{"formula": "CuGa3As2Te2", "sg": "P-4m2, no. 115", "xc": "DFT-r2SCAN", "rms deviation of tellurium atoms from their equilibrium positions along one axis at 0 K [pm]": 3.8, "rms deviation of tellurium atoms from their equilibrium positions along one axis at 300 K [pm]": 9.5}
{"formula": "antifluorite Na2Se", "sg": "Fm-3m, no. 225", "xc": "DFT-r2SCAN", "rms deviation of sodium atoms from their equilibrium positions along one axis at 0 K [pm]": 7.1, "rms deviation of sodium atoms from their equilibrium positions along one axis at 300 K [pm]": 13.6, "rms deviation of selenium atoms from their equilibrium positions along one axis at 0 K [pm]": 4.7, "rms deviation of selenium atoms from their equilibrium positions along one axis at 300 K [pm]": 11.2}
{"formula": "Cs2PdI2Cl4", "sg": "I4/mmm, no. 139", "xc": "DFT-r2SCAN", "rms deviation of chlorine atoms from their equilibrium positions along one axis at 0 K [pm]": 6.4, "rms deviation of chlorine atoms from their equilibrium positions along one axis at 300 K [pm]": 15.4, "rms deviation of palladium atoms from their equilibrium positions along one axis at 0 K [pm]": 4.3, "rms deviation of palladium atoms from their equilibrium positions along one axis at 300 K [pm]": 12.2, "rms deviation of iodine atoms from their equilibrium positions along one axis at 0 K [pm]": 4.9, "rms deviation of iodine atoms from their equilibrium positions along one axis at 300 K [pm]": 15.4}
{"formula": "TiGe2O6", "sg": "C2/c, no. 15", "xc": "DFT-r2SCAN", "rms deviation of oxygen atoms from their equilibrium positions along one axis at 0 K [pm]": 6.1, "rms deviation of oxygen atoms from their equilibrium positions along one axis at 300 K [pm]": 11.0, "rms deviation of titanium atoms from their equilibrium positions along one axis at 0 K [pm]": 3.9, "rms deviation of titanium atoms from their equilibrium positions along one axis at 300 K [pm]": 7.3, "rms deviation of germanium atoms from their equilibrium positions along one axis at 0 K [pm]": 3.7, "rms deviation of germanium atoms from their equilibrium positions along one axis at 300 K [pm]": 8.0}
{"formula": "ordered CdTe0.875Se0.125", "sg": "F-43m, no. 216", "xc": "DFT-r2SCAN", "rms deviation of selenium atoms from their equilibrium positions along one axis at 0 K [pm]": 4.6, "rms deviation of selenium atoms from their equilibrium positions along one axis at 300 K [pm]": 12.6, "rms deviation of cadmium atoms from their equilibrium positions along one axis at 0 K [pm]": 4.8, "rms deviation of cadmium atoms from their equilibrium positions along one axis at 300 K [pm]": 15.1, "rms deviation of tellurium atoms from their equilibrium positions along one axis at 0 K [pm]": 4.2, "rms deviation of tellurium atoms from their equilibrium positions along one axis at 300 K [pm]": 12.9}
{"formula": "barium strontium zinc phosphide (BaSrZnP2)", "sg": "Cmc21, no. 36", "xc": "DFT-r2SCAN", "rms deviation of barium atoms from their equilibrium positions along one axis at 0 K [pm]": 4.1, "rms deviation of barium atoms from their equilibrium positions along one axis at 300 K [pm]": 10.7}
{"formula": "ilmenite-type ZnSnO3", "xc": "DFT-r2SCAN", "rms deviation of oxygen atoms from their equilibrium positions along one axis at 0 K [pm]": 5.3, "rms deviation of oxygen atoms from their equilibrium positions along one axis at 300 K [pm]": 7.6, "rms deviation of zinc atoms from their equilibrium positions along one axis at 0 K [pm]": 4.2, "rms deviation of zinc atoms from their equilibrium positions along one axis at 300 K [pm]": 8.0, "rms deviation of tin atoms from their equilibrium positions along one axis at 0 K [pm]": 3.1, "rms deviation of tin atoms from their equilibrium positions along one axis at 300 K [pm]": 6.2}
{"formula": "chalcopyrite AgGaSe2", "xc": "DFT-r2SCAN", "rms deviation of gallium atoms from their equilibrium positions along one axis at 0 K [pm]": 4.5, "rms deviation of gallium atoms from their equilibrium positions along one axis at 300 K [pm]": 11.4, "rms deviation of selenium atoms from their equilibrium positions along one axis at 0 K [pm]": 4.5, "rms deviation of selenium atoms from their equilibrium positions along one axis at 300 K [pm]": 12.4, "rms deviation of silver atoms from their equilibrium positions along one axis at 0 K [pm]": 5.6, "rms deviation of silver atoms from their equilibrium positions along one axis at 300 K [pm]": 18.4}
{"formula": "zinc beryllium selenide (Zn3BeSe4)", "sg": "P-43m, no. 215", "xc": "DFT-r2SCAN", "rms deviation of beryllium atoms from their equilibrium positions along one axis at 0 K [pm]": 7.1, "rms deviation of beryllium atoms from their equilibrium positions along one axis at 300 K [pm]": 10.4, "rms deviation of zinc atoms from their equilibrium positions along one axis at 0 K [pm]": 4.7, "rms deviation of zinc atoms from their equilibrium positions along one axis at 300 K [pm]": 10.5, "rms deviation of selenium atoms from their equilibrium positions along one axis at 0 K [pm]": 4.1, "rms deviation of selenium atoms from their equilibrium positions along one axis at 300 K [pm]": 8.8}
{"formula": "high-temperature clinoenstatite (MgSiO3)", "sg": "C2/c, no. 15", "xc": "DFT-r2SCAN", "rms deviation of oxygen atoms from their equilibrium positions along one axis at 0 K [pm]": 5.4, "rms deviation of oxygen atoms from their equilibrium positions along one axis at 300 K [pm]": 7.9, "rms deviation of magnesium atoms from their equilibrium positions along one axis at 0 K [pm]": 5.0, "rms deviation of magnesium atoms from their equilibrium positions along one axis at 300 K [pm]": 7.4, "rms deviation of silicon atoms from their equilibrium positions along one axis at 0 K [pm]": 4.0, "rms deviation of silicon atoms from their equilibrium positions along one axis at 300 K [pm]": 6.2}
{"formula": "Ga4GeSb2Se", "sg": "I-42m, no. 121", "xc": "DFT-r2SCAN", "rms deviation of antimony atoms from their equilibrium positions along one axis at 0 K [pm]": 3.8, "rms deviation of antimony atoms from their equilibrium positions along one axis at 300 K [pm]": 9.6}
{"formula": "lithium strontium tantalum oxide (LiSr3TaO6)", "sg": "R-3c, no. 167", "xc": "DFT-r2SCAN", "rms deviation of lithium atoms from their equilibrium positions along one axis at 0 K [pm]": 11.8, "rms deviation of lithium atoms from their equilibrium positions along one axis at 300 K [pm]": 22.1, "rms deviation of oxygen atoms from their equilibrium positions along one axis at 0 K [pm]": 6.3, "rms deviation of oxygen atoms from their equilibrium positions along one axis at 300 K [pm]": 10.5, "rms deviation of strontium atoms from their equilibrium positions along one axis at 0 K [pm]": 3.9, "rms deviation of strontium atoms from their equilibrium positions along one axis at 300 K [pm]": 7.9}